Simulation summary

MAX-phase Ti2GaN, In-for-Ti substitution (In_Ti), site fraction 1/16 / DFT-PBEsol / density of states within about 0.4 eV of the Fermi energy 0.442 states/eV per atom
In2GaP2As in I-4m2 / DFT-PBEsol / formation energy from the elements -0.23 eV atom⁻¹
V3Cr3Ge2 in R32 / DFT-r2SCAN / single-crystal elastic constant C33 382.9 GPa / single-crystal elastic constant C44 142.1 GPa / ν_VRH 0.257 / longitudinal sound velocity v_l (polycrystalline) 7.269 km/s / speed of sound (shear waves, polycrystal) 4.160 km/s / Θ_D (elastic) 594.2 K
monoclinic Ge3 Se4 Sn2 Te1(010) in Cm, 8.2 Å thick layer / DFT-HSE06 / calculated band gap 1.13 eV
monoclinic Au1 In3 Sr2 in Cm / DFT-PBEsol / density of states within about 0.4 eV of the Fermi energy 0.473 states/eV per atom
monoclinic Cd5 Pb3 S6 Te2 in Cm, Se-for-S substitution (Se_S) (site 2 of 6), site fraction 1/12 / AM05 / calculated widest DOS gap near the Fermi level E_F 0.913 eV / calculated energy gap between occupied and unoccupied states 0.913 eV
monoclinic ordered MnAl0.75Ga2.25 in P2/m / MACE-MPA-0 (machine-learned potential) / isotropic shear modulus μ (Hill approximation) 45.60 GPa / isotropic Young's modulus in the Voigt–Reuss–Hill (VRH) scheme 116.1 GPa / maximum zone-centre vibrational frequency of the computational cell 291.7 cm⁻¹ / mixing energy relative to MnGa3 and MnAl3 in the P42/mnm structure 14.46 meV atom⁻¹ / ν_VRH 0.273 / longitudinal sound velocity v_l (polycrystalline) 5.012 km/s
rhombohedral Al1 Ca1 Cu2 in R3m / rev-vdW-DF2 / density of states within about 0.2 eV of the Fermi energy 0.493 states/eV per atom / ⟨v_F⟩ 6.075 10⁵ m/s